Computed values

Task: estimate the PBE result for Pb4As (space group I4/mmm) (+4.5% shear strain between [100] and [001]).
Answer: electronic DOS in a window of about ±0.2 eV centered on the Fermi energy 0.494 states/eV per atom, strain energy 3.242 meV atom⁻¹ and shear stress 0.712 GPa